According to HSE12, a (100)-oriented surface of CoI2O6 (space group P21, No. 4) (10.8 Å thin film) has a net moment of 0.33 μB per atom. According to optB88-vdW, Co substituting for Ta in LaTaO4 (space group Cmc21) (1 in 4) (remark: doubtful: it includes the strain energy of another functional's geometry) has a substitution energy of 9.03 eV. At the BEEF-vdW level, a Mo(Co) center in CsCl-type CoSi (space group Pm-3m, No. 221) (1/16 substitution) (remark: doubtful: it includes the strain energy of another functional's geometry) shows a substitution energy of 0.49 eV. According to DFT (LDA), a Sn(Ga) center (site 4 of 6) in AlAsGa3N3 (space group Pm, No. 6) (1/12 substitution) has a density of states within about 0.4 eV of the Fermi level of 0.055 states/eV per atom. According to DFT (LDA), a v(Li)^{×} center in BiKLi6O6 (space group R-3m, No. 166) (28-atom supercell, elemental reference states) (remark: doubtful: it includes the strain energy of another functional's geometry) has a defect formation energy of 4.86 eV. At the DFT-HSE06 level, the (001) surface of Sc3Te2Se2 (space group C2/m) (13.6 Å film) (remark: doubtful: it includes the strain energy of another functional's geometry) shows a surface energy of 0.30 J/m². According to DFT-r2SCAN, an Al(Si) center (next to 4 Ni and 6 V) in NiSiV (space group P3m1, No. 156) (1/12 substitution) has a density of states within about 0.4 eV of the Fermi level of 0.557 states/eV per atom, a spin polarisation near the Fermi level of 0.63 %, a net spin moment of the cell of 7.685 μB and a largest spin moment on one atom of 1.068 μB. At the DFT-HSE06 level, the (100) surface of Mg2Zn3Se5 (space group I-4m2) (6.1 Å film) shows an electron affinity of 3.38 eV. At the vdW-DF2 level, the (110) surface of Ti2CO (space group I41/amd) (6.0 Å film) shows a density of states within about 0.2 eV of the Fermi level of 0.647 states/eV per atom. According to DFT-PBEsol, a Pb(Al) center (3-fold site) in Al3Ir (space group P63/mmc, No. 194) (Pb doping level: 4.17%) has a density of states within about 0.4 eV of the Fermi level of 0.225 states/eV per atom. According to DFT-r2SCAN, a v(Ba)^{×} center (next to 7 Zn) in AgBa4Zn3 (space group Pmm2, No. 25) (32-atom supercell) has a density of states within about 0.4 eV of the Fermi level of 0.910 states/eV per atom. According to PET-OMAD-S (machine-learned potential), AuSi2Y2 (space group P4/mbm, No. 127) has a lowest optical phonon at the zone centre (negative if imaginary) of 53.44 cm⁻¹. At the TM level, a v(Pd)^{×} center (site 1 of 4) in Au2Pd9Pt (space group P4/mmm, No. 123) (24-atom supercell) shows a density of states within about 0.4 eV of the Fermi level of 1.404 states/eV per atom. At the DFT-r2SCAN level, a (100)-oriented surface of BMn2 (space group I4/mcm, No. 140) (7.5 Å thin film) (remark: doubtful) shows a work function of 3.51 eV. At the DFT-HSE06 level, MoAs2 (space group C2/m) shows a density of states within about 0.2 eV of the Fermi level of 0.216 states/eV per atom. According to DFT-r2SCAN, MoNb2Si2 (space group P4/mbm, No. 127) has a bulk modulus of 216 GPa. According to DFT (LDA), a (11-20)-oriented slab of AlW2 (slab thickness ca. 13 Å, Miller indices {110} in the underlying cubic lattice, Pt substitution at the outermost Al positions) has a density of states within about 0.2 eV of the Fermi level of 0.741 states/eV per atom. At the PBEsol+D3(BJ) level, the (110) surface of Cu2HgSiS2Se2 (space group Fmm2) (11.1 Å film) (remark: doubtful: the gap is so narrow that the bands may be crossed or inverted) shows a calculated band gap of 0.14 eV. According to DFT (LDA), a (100)-oriented surface of Au5Cu4Ga2 (space group C2/m, No. 12) (8.6 Å thin film) has a density of states within about 0.2 eV of the Fermi level of 0.304 states/eV per atom. According to DFT-r2SCAN, CdHgMg2Se4 (space group Cm, No. 8) has an energy of formation of -0.98 eV per atom. At the DFT-PBEsol level, a (110)-oriented surface of Au5Ti3 (space group P4/mmm, No. 123) (4.8 Å thin film) shows a density of states within about 0.2 eV of the Fermi level of 1.000 states/eV per atom, a spin polarisation near the Fermi level of 19.67 % and a largest spin moment on one atom of 0.806 μB. According to EAM (force field), CuMo2Ni2Pt6W (space group Cmmm, No. 65) has a bulk modulus of 192 GPa. According to DFT-PBEsol, Ca3Ga4Mg2 (space group C2/m, No. 12) (remark: without LO-TO splitting) has a top optical phonon of 269 cm⁻¹. According to EAM (force field), Al7Co3Ni4 (space group P4mm, No. 99) has a shear modulus (Hill average) of 26.70 GPa, a Young's modulus (Hill average) of 74.31 GPa, an elastic constant C11 of 121.1 GPa, an elastic constant C12 of 111.4 GPa, an elastic constant C13 of 111.0 GPa and an elastic constant C33 of 119.6 GPa. According to DFT-r2SCAN, an Ag(Rh) center (12-fold site) in PRh3Y (space group I4mm, No. 107) (1/15 substitution) has a density of states within about 0.4 eV of the Fermi level of 0.468 states/eV per atom. At the DFT-HSE06 level, a Tl(In) center in In2Ti5 (space group C2/m, No. 12) (1/8 substitution) shows a density of states within about 0.4 eV of the Fermi level of 0.646 states/eV per atom. At the DFT-HSE06 level, NiRu2Sc3 (space group P4/mmm, No. 123) (remark: doubtful) shows a density of states within about 0.2 eV of the Fermi level of 0.341 states/eV per atom. At the r2SCAN+D3(BJ) level, a Pd(Ta) center (site 1 of 2) in 4Hb-S2Ta (1/12 substitution) shows a lattice constant a of 3.354 Å, a lattice constant c of 23.72 Å, a mean distance from the doped site to its 6 nearest neighbours of 2.477 Å and a change in volume per atom of 0.656 %. At the optB86b-vdW level, a v(Ge)^{×} center (site 7 of 9) in ordered Sn0.0625Ge0.5625Si0.375 (space group R3m, No. 160) (48-atom supercell) shows a calculated gap between filled and empty levels of 0.000 eV. At the DFT-PBEsol level, Se substituting for P (site 1 of 2) in La5P4S (space group C2/m) (1 in 12) shows a substitution energy of -1.14 eV. According to r2SCAN+SOC, a (10-10)-oriented surface of BaIn4IrRh2 (space group R-3m, No. 166) (5.2 Å thin film) has a work function of 3.61 eV. According to DFT-r2SCAN, the (100) surface of SrMgSi (space group Pnma) (3.9 Å film) has a work function of 3.07 eV.